Calculated properties

amorphous Al2O3 with 7.2 F per nm², C atom (bonded to O and 2 C; one of 2 alike) of intact adsorbed acetylacetone (enol), coverage 0.90 per nm² by r2SCAN ΔSCF on r2SCAN+rVV10 geometries (remark: not checked against measurements; one small patch, and a learned potential made the glass; the surface is metastable, as it has a lower form) -> initial-state part of the C 1s shift (relative to C bonded to O and 2 C in gaseous Hacac, C-O 1.25 Å, C-C 1.43 to 1.50 Å) 1.99 eV
orthorhombic (Pca2_1) Hf₀.₅Zr₀.₅O₂(001) ferroelectric capacitor with O-terminated IrO₂(100) electrodes at zero bias, 8 cation planes thick, ordered alloy, rutile IrO2 strained to fit the film, abrupt single-domain model, polarization counted from cubic fluorite, with 1/2 O added and 1/2 H added for each outermost cation at its top interface, polarized away from the top interface by TASK on r2SCAN+rVV10 geometries (remark: the same calculation in HSE06 missed its lab check) -> Schottky barrier for electrons Φ_Bn (P away from the contact) 4.42 eV, φ_Bn at the interface where P points from the film into the electrode 2.10 eV, depth of the valence-band maximum below the electrode Fermi level (P away from the interface) 0.93 eV, hole Schottky barrier height with polarization pointing toward the interface 3.25 eV
gaseous Co(CO)(NO)(thf), name: carbonyl(nitrosyl)(tetrahydrofuran)cobalt by G0W0@ωB97X-D3(BJ)//ωB97X-D3(BJ) (remark: not checked against measurements; spin-contaminated) -> E_B of occupied level 1 (numbered from the HOMO, degenerate levels grouped) 7.0 eV, E_B of occupied level 2 (numbered from the HOMO, degenerate levels grouped) 7.3 eV, E_B of occupied level 3 (numbered from the HOMO, degenerate levels grouped) 7.4 eV, E_B of occupied level 4 (numbered from the HOMO, degenerate levels grouped) 7.4 eV, E_B of occupied level 5 (numbered from the HOMO, degenerate levels grouped) 7.7 eV, E_B of occupied level 6 (numbered from the HOMO, degenerate levels grouped) 8.3 eV
interstitial O near the Al₂O₃–GaAs(001) interface (Ga-terminated GaAs), 0.5 Å into the GaAs from interface 2, the lower cation-terminated (001) face of GaAs against Al2O3, bonded to 1 As + 1 Ga at charge 0, bonded to 1 Al + 2 Ga at charge -2 by DFT-HSE06 (remark: one site in one model; its depth differs with its charge; this method missed its lab check) -> (0/-2) charge transition level above the VBM of GaAs 1.05 eV, conduction band minimum of GaAs minus the (0/-2) charge transition level 0.20 eV, (0/-2) charge transition level above the VBM of amorphous Al₂O₃ 3.82 eV, E_CBM(a-Al₂O₃) − ε(0/-2) 1.62 eV